[BEEF-vdW on rescaled rev-vdW-DF2 geometries] Cl in place of one Ni atom 3.4 Å below the ferromagnetic Ni(100) surface (remark: the same calculation in rev-vdW-DF2 missed its lab check on pure metals): substitutional defect formation energy E_f (Cl source: gaseous HCl − ½ H₂, Ni sink: ferromagnetic solid Ni) = 3.05 eV, energy of the impurity at this site relative to the same kind of site 5.2 Å deep (negative means more stable here) = 0.01 eV
[HISS] F occupying the oxygen site in amorphous 5:1:6 In-Ga-Zn oxide, O site, original bond lengths In–O 2.03 Å, Zn–O 2.05 Å, In–O 2.09 Å, Zn–O 2.44 Å (remark: a learned potential made the glass; not checked against measurements; one site in one model; in a larger cell the conduction band may take its electrons): trap depth Ec − Et (+/−) = -0.79 eV
[r2SCAN] metal-insulator-metal stack (amorphous Al₂O₃, TiN(001) electrodes, O excess of 5.2 atoms/nm²), N atom (bonded to 6 Ti at 2.10 to 2.12 Å; 4.3 Å into the electrode from the electrode's outer plane) in a stack (remark: one small model of the interface; the stack has a lower, rebuilt form): net atomic charge of N from Bader analysis of the ground state = -1.85 e
[a mean-field microkinetic model on RPBE//rev-vdW-DF2 (worse than guessing on published processes)] thermal ALD of Al3Sc on Al/Sc-terminated Al3Sc(111) from Sc(MeCp)3, then Al(CH3)3, then H2, doses: 10 Pa for 2 s then 100 Pa for 10 s then 100 Pa for 10 s, with 5 s purges (remark: this model missed its lab check; growth from the precursor alone may be false; the precursor already loosens a ligand as it lands; the model has no sink for the precursor's carbon, so any that stays limits growth; no growth of Al3Sc, with solid C favoured; that may be false, as this functional puts deposition too far uphill; not yet steady): net Al loading per cycle at T = 300 °C = 0.32 atoms/nm², net Sc loading per cycle at T = 300 °C = 0.00 atoms/nm²
[PBEsol ΔSCF on HSE06 geometries] amorphous SiO₂ film on amorphous InGaZnO₄, O atom (bonded to 1 Ga at 1.86 Å and 2 In at 2.15 to 2.34 Å; 2.8 Å from the defect's centre; 1.6 Å into the amorphous InGaZnO4 from the interface) at an O vacancy with added H (charge +1; 0.4 Å into the amorphous SiO2 from the interface) in a stack (remark: atoms' shifts narrowly missed their lab check; one small model of the interface): change in the same atom's O 1s binding energy on introducing the defect = 0.46 eV, initial-state O 1s binding energy shift relative to the same atom in the defect-free structure = 0.67 eV, ΔEB^final(O 1s), screening term only, vs. the same atom without the defect = -0.21 eV
[LDA] layered hexagonal (held flat) AlN with Zn on 25% of the cation sites and W on 8.33% of the cation sites, stress-free, one quasi-random Al32Zn12W4N48 cell (remark: not checked against measurements; an electronic state is unsure; a structure has almost no gap, so the k-mesh may be too coarse): relative energy with respect to the wurtzite phase = 173.7 meV per formula unit
[r2SCAN] cubic BAs, Hᵢ–Hᵢ, charge 0, C3v symmetry, local vibrational mode: the 2nd highest of 6, mainly a stretch of As-H (remark: the cell may be too small): 1D anharmonic fundamental frequency along this mode = 2080 cm^-1, anharmonic wavenumber of the first overtone = 4134 cm^-1, anharmonic fundamental ν01 after H → D isotopic substitution = 1490 cm^-1, anharmonicity-corrected H/D isotopic wavenumber ratio = 1.396, percentage change in wavenumber from harmonic to anharmonic = -3.2 %
[PBEsol on HSE06 geometries] GeO₂/Ge(110) interface, model's 74 Ge atoms bonded to four Ge in the Ge in a stack (remark: atoms' shifts narrowly missed their lab check; one small model of the interface): mean Ge 2p chemical shift (initial state) from the average binding energy in the bulk-like Ge region = -0.01 eV, initial-state Ge 2p XPS shift (minimum, referenced to the average peak position inside the Ge) = -0.13 eV, max. initial-state Ge 2p BE shift (vs. mean BE in the Ge interior) = 0.08 eV
[scalar-relativistic r²SCAN] isolated system of one neutral arsenic atom and one neutral osmium atom, lowest-lying state found, unrestricted orbitals: expectation value of S² at a separation of 1.4 Å = 0.76, expectation value of S² at a separation of 1.5 Å = 0.76, expectation value of S² at a separation of 1.6 Å = 0.76, expectation value of S² at a separation of 1.8 Å = 0.77, expectation value of S² at a separation of 2 Å = 0.82
[rev-vdW-DF2] NH surface species on C54-TiSi₂(131) with Si and Ti in the outermost layer (axis lengths a < b < c): net Bader charge of the adsorbate = -1.34 e, ΔWF on adsorption, 1.11 nm² per adsorbate = -0.25 eV, harmonic ν_max of the adsorbate = 3396 cm^-1
[r²SCAN+SOC + Boltzmann transport with a constant relaxation time] CaAg (Cmcm), r2SCAN structure, axes a < c < b (remark: the same calculation in r2SCAN missed its lab check on Hall coefficients for a constant mean free path; a component's sign depends on the scattering that is assumed): ordinary RH at 295 K (H ∥ a, low-field limit, negative if electron-like) = -0.825 ×10⁻¹⁰ m³/C, 295 K ordinary Hall coeff. (low field, B along b, − for electrons, + for holes) = -0.536 ×10⁻¹⁰ m³/C, 295 K low-field ordinary Hall coefficient (B along c, electrons negative, holes positive) = -0.851 ×10⁻¹⁰ m³/C, direction-averaged initial slope dρ_H/dB of the ordinary Hall resistivity at 295 K (negative if electron-like) = -0.737 ×10⁻¹⁰ m³/C
[PBEsol] diffusion of the Al self-interstitial along the coincidence interface of CoAl(110) with Si-terminated 3C-SiC(111), 8:11 heterointerface supercell, azimuthal angle 12.4°, misfit strain of 3.1% and -3.3% accommodated in SiC (remark: the same calculation in r2SCAN missed its lab check; an idealized interface; metastable, as the host can rebuild around the defect; not relaxed in its magnetic state; the defect's lowest form includes an antisite, and might come apart; the interface was relaxed in a higher electronic state): segregation energy referenced to the identical defect in bulk CoAl (negative values favor segregation) = -5.00 eV